Computed values

compound & symmetry & functional & result \\
\hline
Al1 Ge4 & Cmmm & r2SCAN & volume per atom 22.0 Å³/atom \\
NiSi2Sb & P21/m & r2SCAN+rVV10 & magnetic moment per atom 0.00 μB per atom \\
La2 O4 Si1 & Pm & r2SCAN & ΔH$_f$ -3.28 eV/atom \\
Co3 Cu1 Ga2 Ti2 & P4$_2$/mcm & r2SCAN & energy above the lowest-energy combination of other phases 18 meV per atom \\
Pb2 Po1 S1 & R$\bar{3}$m & r2SCAN & modulus of rigidity 20 GPa; Young's modulus 52 GPa \\
Cu1 N3 Zr2 & R3m & r2SCAN & volume per atom 12.2 Å³/atom \\
Ca1 I4 Li4 Te1 & C2/m & r2SCAN & ΔH$_f$ -1.43 eV/atom \\
Am1 Co2 & I4$_1$/amd & r2SCAN & volume per atom 17.8 Å³/atom \\